Relaxed structures from a DFT study of the reaction SnH4(g) + H* → SnH3* + H2(g) (exchange with a surface group; the molecule's Sn atom gives one of its own H atoms to the leaving group, and takes the surface's) at a surface Si atom at a step's edge on H-covered Si(001)-2×1 with unrebonded SB steps

They can include metastable forms and reference structures, such as a clean host or a free molecule. Learned potentials proposed many of the starting structures, and made any amorphous part.

A slab (H104Si204Sn), relaxed in r2SCAN+rVV10 with the first 128 atoms held:
309
Lattice="15.3748 0 0 0 30.7495 0 0 0 27.5" pbc="T T F"
H 1.922 0.789 6
H 5.766 0.789 6
H 9.609 0.789 6
H 13.453 0.789 6
H 1.922 3.055 6
H 5.766 3.055 6
H 9.609 3.055 6
H 13.453 3.055 6
H 1.922 4.633 6
H 5.766 4.633 6
H 9.609 4.633 6
H 13.453 4.633 6
H 1.922 6.899 6
H 5.766 6.899 6
H 9.609 6.899 6
H 13.453 6.899 6
H 1.922 8.476 6
H 5.766 8.476 6
H 9.609 8.476 6
H 13.453 8.476 6
H 1.922 10.742 6
H 5.766 10.742 6
H 9.609 10.742 6
H 13.453 10.742 6
H 1.922 12.32 6
H 5.766 12.32 6
H 9.609 12.32 6
H 13.453 12.32 6
H 1.922 14.586 6
H 5.766 14.586 6
H 9.609 14.586 6
H 13.453 14.586 6
H 1.922 16.164 6
H 5.766 16.164 6
H 9.609 16.164 6
H 13.453 16.164 6
H 1.922 18.43 6
H 5.766 18.43 6
H 9.609 18.43 6
H 13.453 18.43 6
H 1.922 20.007 6
H 5.766 20.007 6
H 9.609 20.007 6
H 13.453 20.007 6
H 1.922 22.273 6
H 5.766 22.273 6
H 9.609 22.273 6
H 13.453 22.273 6
H 1.922 23.851 6
H 5.766 23.851 6
H 9.609 23.851 6
H 13.453 23.851 6
H 1.922 26.117 6
H 5.766 26.117 6
H 9.609 26.117 6
H 13.453 26.117 6
H 1.922 27.695 6
H 5.766 27.695 6
H 9.609 27.695 6
H 13.453 27.695 6
H 1.922 29.961 6
H 5.766 29.961 6
H 9.609 29.961 6
H 13.453 29.961 6
Si 1.922 1.922 6.968
Si 5.766 1.922 6.968
Si 9.609 1.922 6.968
Si 13.453 1.922 6.968
Si 1.922 5.766 6.968
Si 5.766 5.766 6.968
Si 9.609 5.766 6.968
Si 13.453 5.766 6.968
Si 1.922 9.609 6.968
Si 5.766 9.609 6.968
Si 9.609 9.609 6.968
Si 13.453 9.609 6.968
Si 1.922 13.453 6.968
Si 5.766 13.453 6.968
Si 9.609 13.453 6.968
Si 13.453 13.453 6.968
Si 1.922 17.297 6.968
Si 5.766 17.297 6.968
Si 9.609 17.297 6.968
Si 13.453 17.297 6.968
Si 1.922 21.14 6.968
Si 5.766 21.14 6.968
Si 9.609 21.14 6.968
Si 13.453 21.14 6.968
Si 1.922 24.984 6.968
Si 5.766 24.984 6.968
Si 9.609 24.984 6.968
Si 13.453 24.984 6.968
Si 1.922 28.828 6.968
Si 5.766 28.828 6.968
Si 9.609 28.828 6.968
Si 13.453 28.828 6.968
Si 0 1.922 8.327
Si 3.844 1.922 8.327
Si 7.687 1.922 8.327
Si 11.531 1.922 8.327
Si 0 5.766 8.327
Si 3.844 5.766 8.327
Si 7.687 5.766 8.327
Si 11.531 5.766 8.327
Si 0 9.609 8.327
Si 3.844 9.609 8.327
Si 7.687 9.609 8.327
Si 11.531 9.609 8.327
Si 0 13.453 8.327
Si 3.844 13.453 8.327
Si 7.687 13.453 8.327
Si 11.531 13.453 8.327
Si 0 17.297 8.327
Si 3.844 17.297 8.327
Si 7.687 17.297 8.327
Si 11.531 17.297 8.327
Si 0 21.14 8.327
Si 3.844 21.14 8.327
Si 7.687 21.14 8.327
Si 11.531 21.14 8.327
Si 0 24.984 8.327
Si 3.844 24.984 8.327
Si 7.687 24.984 8.327
Si 11.531 24.984 8.327
Si 0 28.828 8.327
Si 3.844 28.828 8.327
Si 7.687 28.828 8.327
Si 11.531 28.828 8.327
Si 0 0.002 9.624
Si 3.844 0.002 9.624
Si 7.688 0.002 9.624
Si 11.531 0.002 9.624
Si 0 7.686 9.624
Si 3.845 7.686 9.625
Si 7.687 7.686 9.625
Si 11.531 7.686 9.624
Si 0.001 3.844 9.745
Si 3.843 3.844 9.745
Si 7.688 3.844 9.745
Si 11.53 3.844 9.745
Si 3.861 11.513 9.715
Si 7.67 11.514 9.715
Si 11.548 11.513 9.714
Si 15.358 11.513 9.714
Si 3.865 15.371 9.687
Si 7.665 15.371 9.687
Si 11.552 15.372 9.684
Si 15.354 15.372 9.684
Si 3.878 19.218 9.682
Si 7.653 19.218 9.682
Si 11.565 19.219 9.682
Si 15.341 19.219 9.682
Si 3.864 23.065 9.687
Si 7.667 23.065 9.686
Si 11.551 23.065 9.687
Si 15.355 23.065 9.687
Si 3.861 26.923 9.714
Si 7.67 26.923 9.714
Si 11.548 26.923 9.714
Si 15.358 26.923 9.714
Si 1.922 0.021 10.932
Si 5.766 0.006 10.932
Si 9.609 0.021 10.932
Si 13.453 0.007 10.932
Si 1.922 7.667 10.931
Si 5.766 7.683 10.936
Si 9.61 7.667 10.931
Si 13.453 7.681 10.932
Si 1.92 15.331 10.99
Si 9.611 15.331 10.99
Si 1.922 19.219 10.953
Si 9.609 19.219 10.953
Si 1.922 23.109 10.995
Si 9.609 23.109 10.995
Si 1.922 11.445 11.052
Si 9.609 11.444 11.051
Si 5.765 11.517 11.144
Si 13.453 11.517 11.138
Si 5.765 15.38 11.106
Si 13.453 15.386 11.098
Si 5.765 19.216 11.127
Si 13.453 19.22 11.123
Si 5.766 23.05 11.1
Si 13.453 23.052 11.1
Si 5.766 26.918 11.14
Si 13.453 26.919 11.14
Si 1.922 26.994 11.052
Si 9.609 26.994 11.052
Si 1.922 3.844 11.153
Si 5.766 3.844 11.151
Si 9.609 3.844 11.153
Si 13.453 3.844 11.151
Si 1.92 13.388 12.328
Si 9.613 13.388 12.327
Si 1.922 17.287 12.267
Si 9.61 17.287 12.267
Si 1.922 21.15 12.268
Si 9.609 21.15 12.268
Si 1.922 25.055 12.334
Si 9.609 25.055 12.334
Si 1.922 1.831 12.416
Si 5.766 1.826 12.411
Si 9.609 1.831 12.416
Si 13.453 1.826 12.411
Si 1.922 5.856 12.416
Si 5.766 5.862 12.412
Si 9.61 5.857 12.416
Si 13.453 5.862 12.411
Si 1.921 9.488 12.398
Si 5.766 9.503 12.415
Si 9.61 9.488 12.397
Si 13.453 9.502 12.407
Si 1.922 28.949 12.399
Si 5.766 28.934 12.407
Si 9.609 28.95 12.399
Si 13.453 28.935 12.408
Si 5.764 13.475 12.507
Si 13.453 13.48 12.492
Si 5.765 17.291 12.525
Si 13.453 17.296 12.518
Si 5.766 21.14 12.522
Si 13.453 21.143 12.521
Si 5.766 24.955 12.496
Si 13.453 24.956 12.496
Si -0.001 1.21 13.629
Si 3.845 1.21 13.628
Si 7.687 1.21 13.629
Si 11.532 1.21 13.628
Si -0.001 6.478 13.628
Si 3.844 6.476 13.629
Si 7.688 6.477 13.629
Si 11.532 6.478 13.628
Si 0.001 8.889 13.623
Si 3.84 8.888 13.626
Si 7.692 8.888 13.626
Si 11.531 8.889 13.623
Si 0 29.548 13.624
Si 3.843 29.548 13.623
Si 7.688 29.548 13.624
Si 11.531 29.548 13.624
Si 0.07 13.48 13.764
Si 3.762 13.479 13.772
Si 7.768 13.482 13.766
Si 11.461 13.48 13.764
Si 0.109 17.299 13.758
Si 3.731 17.293 13.763
Si 7.8 17.293 13.763
Si 11.423 17.298 13.758
Si 0.111 21.139 13.761
Si 3.733 21.137 13.762
Si 7.798 21.137 13.762
Si 11.42 21.139 13.761
Si 0.071 24.957 13.769
Si 3.773 24.956 13.769
Si 7.758 24.956 13.769
Si 11.46 24.957 13.769
H 3.714 12.249 14.625
H 7.817 12.249 14.617
H 0.09 12.263 14.635
H 11.44 12.262 14.635
H 0.087 26.174 14.64
H 3.757 26.172 14.641
H 7.774 26.172 14.641
H 11.444 26.173 14.64
H 3.847 1.738 15.025
H 7.684 1.738 15.025
H 11.535 1.739 15.025
H 15.371 1.739 15.025
H 3.846 5.948 15.026
H 7.686 5.948 15.026
H 11.534 5.95 15.025
H 15.372 5.949 15.025
H 0.009 9.419 15.018
H 3.822 9.414 15.022
H 7.711 9.416 15.021
H 11.523 9.42 15.018
Si 0.707 15.388 14.993
Si 3.117 15.385 15
Si 8.414 15.385 14.999
Si 10.823 15.387 14.993
Si 0.717 19.218 14.978
Si 3.124 19.216 14.979
Si 8.407 19.216 14.979
Si 10.814 19.218 14.978
Si 0.716 23.049 14.996
Si 3.127 23.048 14.996
Si 8.404 23.048 14.996
Si 10.815 23.049 14.996
H 0.008 29.018 15.019
H 3.836 29.018 15.019
H 7.695 29.019 15.019
H 11.523 29.019 15.019
H 5.728 13.602 16.165
H 5.731 10.82 16.274
H 0.168 15.405 16.384
H 3.642 15.41 16.396
H 7.887 15.409 16.395
H 11.362 15.405 16.385
H 0.179 19.217 16.371
H 3.66 19.217 16.373
H 7.871 19.216 16.373
H 11.352 19.217 16.371
H 0.18 23.03 16.388
H 3.663 23.03 16.389
H 7.868 23.031 16.389
H 11.351 23.031 16.388
Sn 5.979 12.246 17.175
H 7.578 12.291 17.769
H 4.87 12.313 18.472

A slab (H104Si204Sn), relaxed in r2SCAN+rVV10 with the first 128 atoms held:
309
Lattice="15.3748 0 0 0 30.7495 0 0 0 27.5" pbc="T T F"
H 1.922 0.789 6
H 5.766 0.789 6
H 9.609 0.789 6
H 13.453 0.789 6
H 1.922 3.055 6
H 5.766 3.055 6
H 9.609 3.055 6
H 13.453 3.055 6
H 1.922 4.633 6
H 5.766 4.633 6
H 9.609 4.633 6
H 13.453 4.633 6
H 1.922 6.899 6
H 5.766 6.899 6
H 9.609 6.899 6
H 13.453 6.899 6
H 1.922 8.476 6
H 5.766 8.476 6
H 9.609 8.476 6
H 13.453 8.476 6
H 1.922 10.742 6
H 5.766 10.742 6
H 9.609 10.742 6
H 13.453 10.742 6
H 1.922 12.32 6
H 5.766 12.32 6
H 9.609 12.32 6
H 13.453 12.32 6
H 1.922 14.586 6
H 5.766 14.586 6
H 9.609 14.586 6
H 13.453 14.586 6
H 1.922 16.164 6
H 5.766 16.164 6
H 9.609 16.164 6
H 13.453 16.164 6
H 1.922 18.43 6
H 5.766 18.43 6
H 9.609 18.43 6
H 13.453 18.43 6
H 1.922 20.007 6
H 5.766 20.007 6
H 9.609 20.007 6
H 13.453 20.007 6
H 1.922 22.273 6
H 5.766 22.273 6
H 9.609 22.273 6
H 13.453 22.273 6
H 1.922 23.851 6
H 5.766 23.851 6
H 9.609 23.851 6
H 13.453 23.851 6
H 1.922 26.117 6
H 5.766 26.117 6
H 9.609 26.117 6
H 13.453 26.117 6
H 1.922 27.695 6
H 5.766 27.695 6
H 9.609 27.695 6
H 13.453 27.695 6
H 1.922 29.961 6
H 5.766 29.961 6
H 9.609 29.961 6
H 13.453 29.961 6
Si 1.922 1.922 6.968
Si 5.766 1.922 6.968
Si 9.609 1.922 6.968
Si 13.453 1.922 6.968
Si 1.922 5.766 6.968
Si 5.766 5.766 6.968
Si 9.609 5.766 6.968
Si 13.453 5.766 6.968
Si 1.922 9.609 6.968
Si 5.766 9.609 6.968
Si 9.609 9.609 6.968
Si 13.453 9.609 6.968
Si 1.922 13.453 6.968
Si 5.766 13.453 6.968
Si 9.609 13.453 6.968
Si 13.453 13.453 6.968
Si 1.922 17.297 6.968
Si 5.766 17.297 6.968
Si 9.609 17.297 6.968
Si 13.453 17.297 6.968
Si 1.922 21.14 6.968
Si 5.766 21.14 6.968
Si 9.609 21.14 6.968
Si 13.453 21.14 6.968
Si 1.922 24.984 6.968
Si 5.766 24.984 6.968
Si 9.609 24.984 6.968
Si 13.453 24.984 6.968
Si 1.922 28.828 6.968
Si 5.766 28.828 6.968
Si 9.609 28.828 6.968
Si 13.453 28.828 6.968
Si 0 1.922 8.327
Si 3.844 1.922 8.327
Si 7.687 1.922 8.327
Si 11.531 1.922 8.327
Si 0 5.766 8.327
Si 3.844 5.766 8.327
Si 7.687 5.766 8.327
Si 11.531 5.766 8.327
Si 0 9.609 8.327
Si 3.844 9.609 8.327
Si 7.687 9.609 8.327
Si 11.531 9.609 8.327
Si 0 13.453 8.327
Si 3.844 13.453 8.327
Si 7.687 13.453 8.327
Si 11.531 13.453 8.327
Si 0 17.297 8.327
Si 3.844 17.297 8.327
Si 7.687 17.297 8.327
Si 11.531 17.297 8.327
Si 0 21.14 8.327
Si 3.844 21.14 8.327
Si 7.687 21.14 8.327
Si 11.531 21.14 8.327
Si 0 24.984 8.327
Si 3.844 24.984 8.327
Si 7.687 24.984 8.327
Si 11.531 24.984 8.327
Si 0 28.828 8.327
Si 3.844 28.828 8.327
Si 7.687 28.828 8.327
Si 11.531 28.828 8.327
Si 0 0.002 9.624
Si 3.844 0.002 9.624
Si 7.688 0.002 9.624
Si 11.531 0.002 9.624
Si -0.001 7.685 9.623
Si 3.846 7.686 9.626
Si 7.686 7.686 9.626
Si 11.532 7.685 9.623
Si 0 3.843 9.745
Si 3.843 3.843 9.745
Si 7.688 3.843 9.745
Si 11.531 3.843 9.745
Si 3.862 11.513 9.716
Si 7.669 11.513 9.716
Si 11.548 11.513 9.714
Si 15.357 11.513 9.714
Si 3.866 15.371 9.687
Si 7.665 15.371 9.687
Si 11.553 15.373 9.684
Si 15.352 15.373 9.684
Si 3.878 19.218 9.682
Si 7.653 19.218 9.682
Si 11.565 19.218 9.682
Si 15.341 19.218 9.682
Si 3.864 23.065 9.686
Si 7.667 23.065 9.686
Si 11.551 23.065 9.687
Si 15.355 23.065 9.687
Si 3.861 26.923 9.714
Si 7.67 26.923 9.714
Si 11.548 26.923 9.714
Si 15.358 26.923 9.714
Si 1.922 0.021 10.932
Si 5.766 0.006 10.932
Si 9.609 0.021 10.932
Si 13.453 0.006 10.932
Si 1.921 7.665 10.93
Si 5.766 7.684 10.94
Si 9.61 7.665 10.929
Si 13.453 7.681 10.933
Si 1.919 15.334 10.987
Si 9.611 15.333 10.988
Si 1.922 19.219 10.954
Si 9.609 19.219 10.953
Si 1.922 23.109 10.995
Si 9.609 23.11 10.995
Si 1.921 11.445 11.05
Si 9.61 11.445 11.051
Si 5.766 11.514 11.146
Si 13.453 11.518 11.14
Si 5.766 15.378 11.107
Si 13.453 15.386 11.099
Si 5.765 19.216 11.126
Si 13.453 19.219 11.125
Si 5.766 23.05 11.1
Si 13.453 23.051 11.1
Si 5.766 26.919 11.14
Si 13.453 26.919 11.14
Si 1.922 26.994 11.052
Si 9.609 26.994 11.052
Si 1.921 3.843 11.152
Si 5.766 3.843 11.151
Si 9.61 3.843 11.152
Si 13.453 3.843 11.151
Si 1.916 13.392 12.322
Si 9.614 13.391 12.324
Si 1.922 17.287 12.268
Si 9.609 17.287 12.268
Si 1.922 21.15 12.268
Si 9.609 21.151 12.268
Si 1.922 25.055 12.334
Si 9.609 25.055 12.334
Si 1.922 1.831 12.416
Si 5.766 1.825 12.411
Si 9.609 1.831 12.416
Si 13.453 1.825 12.411
Si 1.921 5.855 12.414
Si 5.766 5.86 12.413
Si 9.611 5.855 12.414
Si 13.453 5.862 12.411
Si 1.919 9.487 12.395
Si 5.767 9.504 12.425
Si 9.612 9.487 12.394
Si 13.453 9.502 12.408
Si 1.922 28.949 12.399
Si 5.766 28.934 12.407
Si 9.609 28.95 12.399
Si 13.453 28.935 12.408
Si 5.766 13.471 12.508
Si 13.453 13.481 12.495
Si 5.766 17.292 12.523
Si 13.453 17.295 12.521
Si 5.766 21.141 12.522
Si 13.453 21.142 12.522
Si 5.766 24.955 12.496
Si 13.453 24.956 12.496
Si -0.001 1.21 13.629
Si 3.845 1.21 13.628
Si 7.687 1.21 13.628
Si 11.532 1.21 13.629
Si -0.001 6.477 13.628
Si 3.842 6.472 13.628
Si 7.689 6.472 13.628
Si 11.532 6.477 13.628
Si 0.001 8.889 13.623
Si 3.834 8.882 13.623
Si 7.698 8.882 13.626
Si 11.53 8.889 13.622
Si 0 29.548 13.624
Si 3.843 29.548 13.623
Si 7.688 29.548 13.624
Si 11.531 29.548 13.624
Si 0.071 13.481 13.765
Si 3.757 13.48 13.762
Si 7.772 13.48 13.765
Si 11.459 13.481 13.765
Si 0.11 17.297 13.761
Si 3.733 17.295 13.763
Si 7.799 17.296 13.762
Si 11.421 17.298 13.761
Si 0.111 21.139 13.761
Si 3.733 21.138 13.761
Si 7.798 21.139 13.761
Si 11.42 21.139 13.761
Si 0.071 24.957 13.769
Si 3.773 24.956 13.769
Si 7.758 24.957 13.768
Si 11.46 24.957 13.769
H 0.095 12.261 14.632
H 3.69 12.257 14.618
H 7.836 12.259 14.625
H 11.437 12.261 14.633
H 0.087 26.174 14.64
H 3.757 26.173 14.641
H 7.774 26.174 14.64
H 11.444 26.174 14.64
H 3.847 1.738 15.025
H 7.684 1.738 15.025
H 11.535 1.739 15.025
H 15.371 1.739 15.025
H 3.842 5.946 15.026
H 7.689 5.945 15.025
H 11.533 5.949 15.025
H 15.373 5.949 15.025
H 0.011 9.419 15.018
H 3.793 9.4 15.023
H 7.735 9.402 15.024
H 11.52 9.419 15.018
Si 0.713 15.386 14.997
Si 3.124 15.385 14.997
Si 8.407 15.387 14.997
Si 10.818 15.387 14.996
Si 0.718 19.218 14.979
Si 3.125 19.217 14.979
Si 8.406 19.218 14.979
Si 10.813 19.218 14.979
Si 0.716 23.049 14.996
Si 3.128 23.049 14.996
Si 8.403 23.049 14.996
Si 10.815 23.049 14.996
H 0.008 29.018 15.019
H 3.836 29.018 15.019
H 7.695 29.019 15.019
H 11.523 29.019 15.019
H 5.813 11.248 15.531
H 0.175 15.404 16.389
H 3.663 15.398 16.389
H 7.869 15.403 16.389
H 11.356 15.405 16.388
H 0.181 19.218 16.372
H 3.662 19.218 16.372
H 7.87 19.218 16.372
H 11.35 19.218 16.372
H 0.18 23.031 16.389
H 3.663 23.031 16.389
H 7.868 23.032 16.389
H 11.351 23.032 16.389
Sn 5.548 10.921 17.182
H 5.783 9.257 17.478
H 3.951 11.361 17.593
H 6.653 11.832 18.114

A slab (H102Si204Sn), relaxed in r2SCAN+rVV10 with the first 128 atoms held:
307
Lattice="15.3748 0 0 0 30.7495 0 0 0 27.5" pbc="T T F"
H 1.922 0.789 6
H 5.766 0.789 6
H 9.609 0.789 6
H 13.453 0.789 6
H 1.922 3.055 6
H 5.766 3.055 6
H 9.609 3.055 6
H 13.453 3.055 6
H 1.922 4.633 6
H 5.766 4.633 6
H 9.609 4.633 6
H 13.453 4.633 6
H 1.922 6.899 6
H 5.766 6.899 6
H 9.609 6.899 6
H 13.453 6.899 6
H 1.922 8.476 6
H 5.766 8.476 6
H 9.609 8.476 6
H 13.453 8.476 6
H 1.922 10.742 6
H 5.766 10.742 6
H 9.609 10.742 6
H 13.453 10.742 6
H 1.922 12.32 6
H 5.766 12.32 6
H 9.609 12.32 6
H 13.453 12.32 6
H 1.922 14.586 6
H 5.766 14.586 6
H 9.609 14.586 6
H 13.453 14.586 6
H 1.922 16.164 6
H 5.766 16.164 6
H 9.609 16.164 6
H 13.453 16.164 6
H 1.922 18.43 6
H 5.766 18.43 6
H 9.609 18.43 6
H 13.453 18.43 6
H 1.922 20.007 6
H 5.766 20.007 6
H 9.609 20.007 6
H 13.453 20.007 6
H 1.922 22.273 6
H 5.766 22.273 6
H 9.609 22.273 6
H 13.453 22.273 6
H 1.922 23.851 6
H 5.766 23.851 6
H 9.609 23.851 6
H 13.453 23.851 6
H 1.922 26.117 6
H 5.766 26.117 6
H 9.609 26.117 6
H 13.453 26.117 6
H 1.922 27.695 6
H 5.766 27.695 6
H 9.609 27.695 6
H 13.453 27.695 6
H 1.922 29.961 6
H 5.766 29.961 6
H 9.609 29.961 6
H 13.453 29.961 6
Si 1.922 1.922 6.968
Si 5.766 1.922 6.968
Si 9.609 1.922 6.968
Si 13.453 1.922 6.968
Si 1.922 5.766 6.968
Si 5.766 5.766 6.968
Si 9.609 5.766 6.968
Si 13.453 5.766 6.968
Si 1.922 9.609 6.968
Si 5.766 9.609 6.968
Si 9.609 9.609 6.968
Si 13.453 9.609 6.968
Si 1.922 13.453 6.968
Si 5.766 13.453 6.968
Si 9.609 13.453 6.968
Si 13.453 13.453 6.968
Si 1.922 17.297 6.968
Si 5.766 17.297 6.968
Si 9.609 17.297 6.968
Si 13.453 17.297 6.968
Si 1.922 21.14 6.968
Si 5.766 21.14 6.968
Si 9.609 21.14 6.968
Si 13.453 21.14 6.968
Si 1.922 24.984 6.968
Si 5.766 24.984 6.968
Si 9.609 24.984 6.968
Si 13.453 24.984 6.968
Si 1.922 28.828 6.968
Si 5.766 28.828 6.968
Si 9.609 28.828 6.968
Si 13.453 28.828 6.968
Si 0 1.922 8.327
Si 3.844 1.922 8.327
Si 7.687 1.922 8.327
Si 11.531 1.922 8.327
Si 0 5.766 8.327
Si 3.844 5.766 8.327
Si 7.687 5.766 8.327
Si 11.531 5.766 8.327
Si 0 9.609 8.327
Si 3.844 9.609 8.327
Si 7.687 9.609 8.327
Si 11.531 9.609 8.327
Si 0 13.453 8.327
Si 3.844 13.453 8.327
Si 7.687 13.453 8.327
Si 11.531 13.453 8.327
Si 0 17.297 8.327
Si 3.844 17.297 8.327
Si 7.687 17.297 8.327
Si 11.531 17.297 8.327
Si 0 21.14 8.327
Si 3.844 21.14 8.327
Si 7.687 21.14 8.327
Si 11.531 21.14 8.327
Si 0 24.984 8.327
Si 3.844 24.984 8.327
Si 7.687 24.984 8.327
Si 11.531 24.984 8.327
Si 0 28.828 8.327
Si 3.844 28.828 8.327
Si 7.687 28.828 8.327
Si 11.531 28.828 8.327
Si 0 0.002 9.624
Si 3.844 0.001 9.624
Si 7.688 0.001 9.624
Si 11.531 0.002 9.624
Si 0.003 7.686 9.625
Si 3.846 7.686 9.624
Si 7.688 7.685 9.624
Si 11.538 7.684 9.62
Si 0.002 3.843 9.745
Si 3.841 3.842 9.741
Si 7.689 3.842 9.743
Si 11.535 3.841 9.741
Si 3.866 11.514 9.721
Si 7.669 11.513 9.719
Si 11.544 11.515 9.72
Si 15.357 11.513 9.716
Si 3.859 15.373 9.684
Si 7.668 15.37 9.691
Si 11.538 15.367 9.697
Si 15.349 15.372 9.687
Si 3.876 19.22 9.68
Si 7.652 19.22 9.68
Si 11.569 19.221 9.678
Si 15.342 19.219 9.681
Si 3.864 23.066 9.686
Si 7.667 23.066 9.686
Si 11.553 23.066 9.685
Si 15.356 23.066 9.686
Si 3.86 26.924 9.714
Si 7.67 26.924 9.714
Si 11.549 26.924 9.713
Si 15.358 26.924 9.714
Si 1.922 0.021 10.932
Si 5.766 0.005 10.932
Si 9.61 0.018 10.932
Si 13.453 0.006 10.932
Si 1.925 7.666 10.932
Si 5.767 7.682 10.935
Si 9.617 7.652 10.92
Si 13.457 7.68 10.933
Si 9.612 19.223 10.944
Si 1.917 15.33 10.993
Si 9.597 15.305 11.024
Si 1.922 19.22 10.953
Si 1.922 23.111 10.994
Si 9.611 23.111 10.991
Si 9.61 26.995 11.05
Si 5.762 3.835 11.142
Si 9.616 3.831 11.143
Si 13.455 3.842 11.15
Si 1.923 11.443 11.054
Si 9.605 11.437 11.064
Si 13.451 11.518 11.144
Si 5.76 15.393 11.095
Si 13.447 15.386 11.101
Si 5.763 19.227 11.121
Si 13.455 19.223 11.123
Si 5.765 23.056 11.099
Si 13.454 23.054 11.098
Si 5.765 26.921 11.139
Si 13.454 26.92 11.139
Si 1.922 26.994 11.052
Si 1.922 3.842 11.152
Si 5.771 11.52 11.156
Si 1.916 13.385 12.333
Si 1.922 17.288 12.268
Si 9.613 17.294 12.257
Si 1.923 21.152 12.267
Si 9.611 21.154 12.264
Si 1.923 25.056 12.334
Si 9.611 25.057 12.33
Si 1.923 1.83 12.416
Si 5.766 1.823 12.41
Si 9.611 1.827 12.414
Si 13.454 1.824 12.411
Si 5.76 5.849 12.397
Si 9.623 5.838 12.399
Si 1.924 5.854 12.415
Si 13.457 5.859 12.41
Si 1.927 9.486 12.401
Si 5.774 9.496 12.425
Si 9.619 9.467 12.387
Si 13.455 9.5 12.411
Si 9.591 13.349 12.391
Si 1.923 28.949 12.399
Si 5.766 28.934 12.408
Si 9.61 28.948 12.4
Si 13.454 28.935 12.407
Si 5.762 13.499 12.5
Si 13.446 13.483 12.5
Si 5.761 17.306 12.515
Si 13.455 17.3 12.518
Si 5.765 21.149 12.521
Si 13.454 21.147 12.52
Si 5.766 24.96 12.495
Si 13.455 24.958 12.494
Si 0 1.209 13.628
Si 3.845 1.21 13.628
Si 7.687 1.211 13.627
Si 11.533 1.208 13.628
Si 7.693 6.428 13.6
Si 0.002 6.475 13.628
Si 3.848 6.47 13.628
Si 11.534 6.468 13.626
Si 7.708 8.825 13.596
Si 0.005 8.887 13.624
Si 3.846 8.881 13.632
Si 11.534 8.879 13.624
Si 0.001 29.548 13.624
Si 3.844 29.548 13.624
Si 7.688 29.548 13.624
Si 11.532 29.547 13.624
Si 7.799 17.357 13.738
Si 0.067 13.483 13.77
Si 3.765 13.486 13.767
Si 7.725 13.522 13.82
Si 11.463 13.482 13.793
Si 0.11 17.302 13.76
Si 3.732 17.302 13.761
Si 11.423 17.313 13.753
Si 0.111 21.143 13.76
Si 3.734 21.143 13.761
Si 11.422 21.149 13.758
Si 7.8 21.167 13.757
Si 0.072 24.96 13.768
Si 3.774 24.961 13.769
Si 7.76 24.974 13.765
Si 11.462 24.963 13.765
H 0.085 12.266 14.642
H 3.749 12.268 14.636
H 0.089 26.178 14.638
H 3.756 26.178 14.64
H 7.777 26.201 14.623
H 11.445 26.183 14.632
H 11.472 12.282 14.688
H 3.848 1.738 15.025
H 7.686 1.74 15.023
H 11.534 1.738 15.024
H 15.372 1.739 15.024
H 0 5.945 15.024
H 3.853 5.936 15.022
H 7.693 5.914 15.002
H 11.532 5.936 15.021
H 7.768 9.27 15.013
H 0.012 9.415 15.02
H 3.826 9.405 15.029
H 11.516 9.411 15.019
Si 0.714 15.392 14.995
Si 3.125 15.393 14.997
Si 10.813 15.411 14.989
Si 8.405 15.466 14.964
Si 0.718 19.222 14.978
Si 3.125 19.223 14.978
Si 10.814 19.232 14.976
Si 8.408 19.255 14.976
Si 0.717 23.053 14.995
Si 3.128 23.053 14.996
Si 8.406 23.072 14.995
Si 10.816 23.059 14.994
H 0.009 29.017 15.019
H 3.837 29.018 15.019
H 7.696 29.021 15.02
H 11.524 29.017 15.019
H 6.029 10.903 15.642
Sn 7.304 12.018 15.883
H 0.176 15.41 16.388
H 3.663 15.407 16.389
H 11.333 15.436 16.388
H 7.878 15.489 16.36
H 0.181 19.222 16.371
H 3.661 19.222 16.372
H 7.865 19.237 16.367
H 11.353 19.228 16.369
H 0.18 23.034 16.388
H 3.664 23.034 16.389
H 7.868 23.043 16.387
H 11.354 23.038 16.386
H 8.692 11.217 16.482
H 6.77 13.123 17.085
